Computed values

| compound | theory | calculated band gap [eV] | experimental value |
|---|---|---|---|
| B1 rubidium chloride | PBE | 4.84 | band gap = 8.2 eV (rocksalt, 80 K, direct, Γ15(3/2)-Γ1 interband threshold, optical absorption) |